- ZrSSe, free-standing 2D crystal: PBEsol theoretical band gap 0.56 eV
- HfSe2 (space group P42/nmc), at 1 GPa: revPBE theoretical band gap 0.23 eV; vs experiment: HfSe2 (P-3m1): band gap = 1.13 eV (n-type)
- corundum-type In₂O₃ (space group R3̄c, #167): PBE0@PBE theoretical band gap 3.37 eV; vs experiment: optical gap = 3.7 eV (corundum (α))
- monoclinic Ca₂SiN₂Cl₂ (space group C2/m, #12), pressure: 2 GPa: HSE06@PBE theoretical band gap 4.11 eV
- orthorhombic ordered In₀.₅Al₀.₅P₀.₅As₀.₅ (space group Pmm2, #25), +1.5% biaxial strain parallel to (001): PBE0@PBE theoretical band gap 2.20 eV
- hexagonal ZnSe (space group P6₃mc, #186), in the ZnS lattice: revPBE+D3(BJ) theoretical band gap 2.15 eV; vs experiment: unstrained ZnSe (wurtzite, P63mc): band gap = 2.79 eV (300 K, direct)
- orthorhombic KLaHf₂O₆ (space group Pmm2, #25): r2SCAN theoretical band gap 4.10 eV
- orthorhombic Ti₃Rh₅ (space group Pbam, #55), sheared by +3.38% between the [100] and [001] axes: r2SCAN theoretical band gap 0.00 eV
- rhombohedral InBNAs (space group R3m, #160), in the InBNP lattice: HSE06 theoretical band gap 0.37 eV
- trigonal WTiSe₃Te (space group P3m1, #156): LDA theoretical band gap 0.00 eV
- orthorhombic ordered In₀.₇₅Ga₀.₂₅Sb₀.₂₅As₀.₇₅ (space group Pmm2, #25): LDA theoretical band gap 0.00 eV
- tetragonal Sr₂AlTaO₆ (space group P4/mmm, #123), +2% biaxial strain parallel to (001): LDA theoretical band gap 0.99 eV
- orthorhombic GeO₂ (space group Ima2, #46): HSE06@PBE theoretical band gap 5.52 eV; vs experiment: GeO2 (amorphous): optical gap = 5.6 eV (absorption edge, fused glass)
- hexagonal ordered Ge₀.₅Si₀.₅C (space group P6̄m2, #187), +1% [0001] uniaxial strain, lateral dimensions fixed: PBE+D3(BJ) theoretical band gap 1.37 eV
- hexagonal Mg₃Au (space group P6₃/mmc, #194), +1.6% biaxial strain parallel to (0001): PBE theoretical band gap 0.00 eV
- In4Al3P3As4 (space group R3m), -0.5% biaxial strain in the (0001) plane: PBEsol theoretical band gap 0.44 eV
- ordered W₀.₅Mo₀.₅S₂, free-standing 2D crystal: GFN1-xTB (tight binding) theoretical band gap 1.69 eV
- orthorhombic ordered HfMo₀.₅W₀.₅Si₄ (space group C222, #21): PW91 theoretical band gap 0.00 eV
- trigonal MgCd₅S₆ (space group P3m1, #156): PBE+D3(BJ) theoretical band gap 1.41 eV
- Ga3AlN3P (space group Cm), -1% uniaxial strain along [001]: PBEsol theoretical band gap 0.00 eV
- Sr2HfZrO6 (space group I4/m): HSE06@PBE theoretical band gap 5.64 eV
- cubic CoSe (space group Fm3̄m, #225), pressure: 3 GPa: r2SCAN+rVV10 theoretical band gap 0.00 eV
- Y4MgZnSe8 (space group F-43m), at 0.5 GPa: PBEsol theoretical band gap 0.61 eV
- GeSi2 (space group Imma), at 3 GPa: PBE0@PBE theoretical band gap 1.58 eV